| Crystal | Case | Method | Remark | Bader charge on the barium (Ba) atom before migration [e] | Total spin moment at the initial state (IS) of the hop [μB] | Distance from Ba to its nearest atom at the start of migration [Å] | Strain energy of the amorphous host at the initial state of the hop [eV] |
|---|---|---|---|---|---|---|---|
| single Ba impurity in porous organosilicate glass (SiCOH) with methyl groups numbering two-thirds of the Si atoms | charge +2, mean over cells | r2SCAN | the glass is a bond-switching model | 1.72 | 0.0 | 2.74 | 1.41 |